## PtAu6Zn10 (P-31m)
r2SCAN results
DOS(EF) (with SOC): 0.24 per eV per atom

## Ba3Ta2Se9 (P21/c)
r2SCAN+rVV10 shifted to the HSE06 gap results
refractive index at 589 nm in a direction 25° from the a axis: 3.25
RI at 589 nm (along b): 3.45
principal refractive index at 589 nm (axis inclined 32° to c): 4.00

## Ca3Mg7Cu4 (C2/m)
r2SCAN results
V/N: 21.9 Å³/atom

## NS5Zr4 (#12)
r2SCAN results
stiffness matrix element C46: -9.3 GPa

## TaPd5Al2 (I4/mmm)
r2SCAN results
G-modulus: 74.6 GPa
Young's modulus of elasticity: 199 GPa
Poisson ratio (ν): 0.33
ρ_calc: 10.8 g/cc
bulk modulus of elasticity: 197 GPa
universal elastic anisotropy index: 1.0

## B2Ir2Mg (#70)
r2SCAN results
volume-normalized absorption cross section of a small nanosphere in water (400–700 nm): 14 μm²/μm³
volume-normalized absorption cross section of a small nanosphere in water (700–1350 nm): 6.6 μm²/μm³

## AsBaPd2Sn (#129)
r2SCAN results
imaginary part of the interband dielectric function at 0.5 eV: 42
imaginary part of the interband dielectric function at 0.75 eV: 35
imaginary part of the interband dielectric function at 1 eV: 25
imaginary part of the interband dielectric function at 1.25 eV: 17
imaginary part of the interband dielectric function at 1.5 eV: 16
imaginary part of the interband dielectric function at 2 eV: 9.3

## Li4Pd3Si (#155)
r2SCAN results
occupation n_4d per Pd atom: 9.5
DOS-weighted average of E − EF over occupied Pd 4d states: -3.17 eV
occupation n_3p per Si atom: 3.0
DOS-weighted average of E − EF over occupied Si 3p states: -3.76 eV

## InPZn (#166)
r2SCAN results
mean Zn Bader volume: 13.7 Å³
mean In Bader volume: 25.4 Å³
mean P Bader volume: 23.7 Å³

## Ba3GeTe4 (#31)
r2SCAN with spin–orbit coupling results
spin splitting ΔEVB: 95 meV
valence-band spin-splitting constant: 0.96 eV Å
conduction-band spin splitting: 0.00 meV

## C12H13NO3 (#4)
r2SCAN+rVV10 results
mean Bader charge on carbon atoms: 0.31 e
mean Bader charge on hydrogen atoms: 0.09 e
mean Bader charge on oxygen atoms: -1.21 e
mean Bader charge on nitrogen atoms: -1.31 e

## Br6CuKTe (#5)
r2SCAN+rVV10 results
VB1–VB2 splitting: 0.03 eV

## MnPdCuAu (I-4m2)
r2SCAN results
unsigned quadrupole coupling constant (QCC) of Pd: 62.5 MHz
highest NQR transition frequency for Pd: 18.7 MHz
principal EFG component Vzz at the Cu site: -1.81 ×10²¹ V/m²
Cu quadrupolar asymmetry parameter ηQ: 0.00
unsigned quadrupole coupling constant (QCC) of Cu: 9.63 MHz
highest NQR transition frequency for Cu: 4.81 MHz

## AuBi2 (#205)
r2SCAN+rVV10 results
remark: metallic, and in good metals electrons carry most of the heat
κe at 300 K (Wiedemann–Franz, r2SCAN): 25 W/mK
B/G ratio: 3.80
longitudinal wave velocity: 2.87 km/s
transverse wave speed cT: 1.26 km/s
mean sound velocity vm: 1.43 km/s
Debye temperature θD: 140 K
κ_min: 0.33 W/mK

## GeLa2Ni2P (#187)
r2SCAN results
V/N: 20.2 Å³/atom

## Fe3Pd5 (Cmmm)
r2SCAN results
magnetization: 1.20 T
spin polarization P at the Fermi energy: -56 %